Simulation summary

We ran r2SCAN-D4//ωB97X-D3(BJ) on the gas-phase dissociative ionization e⁻ + Te(SiMe3)Cl → TeCl + SiMe3⁺ + 2 e⁻ (remark: not checked against measurements) and found that its thermodynamic threshold energy at 0 K is 9.01 eV.

We ran B2GP-PLYP-D3(BJ)//ωB97X-D3(BJ) on the gas-phase dissociative ionization e⁻ + MgH(vinyl) → MgH + C2H3⁺ + 2 e⁻ (remark: not checked against measurements) and found that its thermodynamic threshold energy at 0 K is 11.63 eV.

When the reaction PO2F(g) + e⁻ → POF⁻(g) + O(g) is calculated with PBE0-D3(BJ)//ωB97X-D3(BJ) (remark: not checked against measurements), the thermodynamic threshold energy at 0 K is 3.79 eV.

When the gas-phase dissociative electron attachment e⁻ + LaCl2(NCO) → LaCl(NCO)⁻ + Cl is calculated with B2GP-PLYP-D3(BJ)//ωB97X-D3(BJ) (remark: not checked against measurements), the thermodynamic threshold energy at 0 K is 3.91 eV.

We ran ωB97M-V//ωB97X-D3(BJ) on the gas-phase dissociative electron attachment e⁻ + OsCl3 → OsCl2 + Cl⁻ (remark: not checked against measurements) and found that its thermodynamic threshold energy at 0 K is -0.64 eV.

We ran ωB97M-V//ωB97X-D3(BJ) on the gas-phase dissociative electron attachment e⁻ + HMe-amd → CH3NHCNCH3⁻ + CH3 (parent molecule: N,N'-dimethylacetamidine) (remark: not checked against measurements) and found that its thermodynamic threshold energy at 0 K is 2.94 eV.

When the gas-phase dissociative electron attachment e⁻ + Ge(OMe) → Ge⁻ + OCH3 is calculated with B2GP-PLYP-D3(BJ)//ωB97X-D3(BJ) (remark: not checked against measurements), the thermodynamic threshold energy at 0 K is 2.58 eV.

We ran r2SCAN-D4//ωB97X-D3(BJ) on the gas-phase dissociative ionization e⁻ + Ge(O)H2 → GeH2⁺ (as loosely held pieces) + O + 2 e⁻ (remark: not checked against measurements) and found that its thermodynamic threshold energy at 0 K is 13.60 eV.

We ran r2SCAN-D4//ωB97X-D3(BJ) on the reaction SeF3(g) + e⁻ → SeF2⁻(g) + F(g) (remark: not checked against measurements) and found that its thermodynamic threshold energy at 0 K is 0.78 eV.

When the EI fragmentation AlH(CF3) + e⁻ → [CF3]⁺ + AlH + 2e⁻ (gas phase) is calculated with PBE0-D3(BJ)//ωB97X-D3(BJ) (remark: not checked against measurements), the thermodynamic threshold energy at 0 K is 10.97 eV.

We ran B2GP-PLYP-D3(BJ)//ωB97X-D3(BJ) on the reaction SiHI2(g) + e⁻ → SiHI⁻(g) + I(g) (remark: not checked against measurements) and found that its thermodynamic threshold energy at 0 K is 0.53 eV.

We ran ωB97M-V//ωB97X-D3(BJ) on dissociative electron capture by gaseous Bi(NH2)3 to form the Bi(NH2)2⁻ anion and neutral NH2 (remark: not checked against measurements) and found that its thermodynamic threshold energy at 0 K is 1.34 eV.

When the gas-phase dissociative ionization e⁻ + SbO2Br → SbOBr⁺ + O + 2 e⁻ is calculated with PBE0-D3(BJ)//ωB97X-D3(BJ) (remark: not checked against measurements), the thermodynamic threshold energy at 0 K is 11.78 eV.

When dissociative electron ionisation of an isolated AlOBr molecule into AlBr⁺, atomic oxygen and 2 outgoing electrons is calculated with B2GP-PLYP-D3(BJ)//ωB97X-D3(BJ) (remark: not checked against measurements), the thermodynamic threshold energy at 0 K is 13.35 eV.

When the gas-phase dissociative ionization e⁻ + RhH(CO)4 → RhH(CO)3 + CO⁺ + 2 e⁻ is calculated with r2SCAN-D4//ωB97X-D3(BJ) (remark: not checked against measurements), the thermodynamic threshold energy at 0 K is 14.85 eV.

We ran B2GP-PLYP-D3(BJ)//ωB97X-D3(BJ) on the gas-phase dissociative electron attachment e⁻ + GaMeI2 → GaI2⁻ + CH3 (remark: not checked against measurements) and found that its thermodynamic threshold energy at 0 K is -0.17 eV.

We ran r2SCAN-D4//ωB97X-D3(BJ) on the gas-phase dissociative ionization e⁻ + SnH3Br → SnH2Br + H⁺ + 2 e⁻ (remark: not checked against measurements) and found that its thermodynamic threshold energy at 0 K is 16.60 eV.

We ran PBE0-D3(BJ)//ωB97X-D3(BJ) on the gas-phase reaction e + C6F14 → CF3CFCF2CF2CF2CF3⁺ + F + 2e with rearrangement of the fragment ion (parent molecule: perfluorohexane) and found that its thermodynamic threshold energy at 0 K is 14.16 eV.

We ran ωB97M-V//ωB97X-D3(BJ) on the gas-phase dissociative ionization e⁻ + Al(iBu)3 → Al(iBu)2⁺ + iBu + 2 e⁻ (remark: not checked against measurements) and found that its thermodynamic threshold energy at 0 K is 8.93 eV.

When dissociative electron attachment to gas-phase NiI2 yielding I⁻ and NiI is calculated with B2GP-PLYP-D3(BJ)//ωB97X-D3(BJ) (remark: not checked against measurements), the thermodynamic threshold energy at 0 K is -1.05 eV.

We ran ωB97M-V//ωB97X-D3(BJ) on the gas-phase ion-pair formation e⁻ + Si(OH)(OMe)2 → Si(OMe)2⁺ + OH⁻ + e⁻ (remark: not checked against measurements) and found that its thermodynamic threshold energy at 0 K is 10.09 eV.

When the gas-phase dissociative ionization e⁻ + SiF3(OPh) → SiF3 + OPh⁺ + 2 e⁻ is calculated with B2GP-PLYP-D3(BJ)//ωB97X-D3(BJ) (remark: not checked against measurements), the thermodynamic threshold energy at 0 K is 13.11 eV.

When the gas-phase dissociative electron attachment e⁻ + Ta(NtBu)(NH2)2 → Ta(NtBu)(NH2)⁻ + NH2 is calculated with r2SCAN-D4//ωB97X-D3(BJ) (remark: not checked against measurements), the thermodynamic threshold energy at 0 K is 3.83 eV.

We ran CCSD(T)//ωB97X-D3(BJ) on the inelastic electron–InOBr collision yielding the anion Br⁻ and an InO⁺ cation made of loosely bound fragments in the gas phase (remark: not checked against measurements) and found that its thermodynamic threshold energy at 0 K is 8.41 eV.